DFT results

Within hybrid DFT (HSE06), Tl4In3AlS8 [Cc] is found to have a theoretical bandgap energy of 2.5 eV.
orthorhombic Ag1 Ba3 Cd1 F3 S3 [Pmmn] was studied in G0W0 with spin-orbit coupling, where its theoretical bandgap energy equals 3.0 eV.
Within hybrid DFT (HSE06), monoclinic Mg1 O6 Pd1 Pr2 [P2₁/c] (remark: 4f levels left out) is found to have a theoretical bandgap energy of 3.4 eV.
La4Bi2O9 [P1] was studied in hybrid DFT (HSE06), where its theoretical bandgap energy equals 3.6 eV.